DFT results

At the ωB97X-D3(BJ) level, the saddle point for Al(CH$_{3}$)$_{3}$ + SiH(OSiH$_{3}$)$_{3}$ → Al(Si(OSiH$_{3}$)$_{3}$)(CH$_{3}$)$_{2}$ + CH$_{4}$ on the gas-phase potential energy surface (singlet path; second reactant: a molecular model of a hydride; surface modeled: silica) shows a forming H–C bond length of 1.50 Å and a Mayer bond index for the forming H-C bond of 0.34. According to ωB97X-D3(BJ), the product complex of the gas-phase protolysis Ir(MeCp)(cod) + HI → Ir(cod)I + MeCpH (singlet; MeCpH: 1-methylcyclopentadiene, cod: 1,5-cyclooctadiene) has a r_H–C (bond formed during the reaction) of 1.10 Å and a Mayer bond index of the H-C bond that the reaction creates of 0.95.